Simulation summary

amorphous In-Ga mixed oxide with a molar In-to-Ga ratio of 1:2, Ga atom (bonded to 6 O at 1.96 to 2.33 Å), defect-free, quenched sample 4 | LAK on r2SCAN geometries (remark: such values missed their lab check; a learned potential made the glass) | nuclear quadrupole coupling constant C_Q of ⁷¹Ga 12.2 MHz
amorphous Ga-Zn mixed oxide with a molar Ga-to-Zn ratio of 5:1, Ga atom (bonded to 5 O at 1.92 to 1.97 Å), defect-free, quenched sample 3 | LAK on r2SCAN geometries (remark: such values missed their lab check; a learned potential made the glass) | nuclear quadrupole coupling constant C_Q of ⁷¹Ga 13.9 MHz